When vacancy-ordered double perovskite Rb2SnBr6 (space group Fm-3m) is calculated with r²SCAN+rVV10, the computed lowest direct bandgap is 1.55 eV and the computed band gap including spin-orbit coupling is 1.46 eV.

When tetragonal Ba₈Sb₅I (space group I4̄) is calculated with r²SCAN+rVV10, the computed lowest direct bandgap is 1.23 eV and the computed band gap including spin-orbit coupling is 1.07 eV.

When orthorhombic Mn₈Ba₈O₂₃ (space group Amm2) is calculated with HSE06, the computed lowest direct bandgap is 3.27 eV.

When orthorhombic Mg₂Ba₅Sb₅F (space group Cmcm) is calculated with HSE06, the computed lowest direct bandgap is 0.37 eV, the computed band gap including spin-orbit coupling is 0.29 eV and the computed min. direct gap (incl. SOC) is 0.29 eV.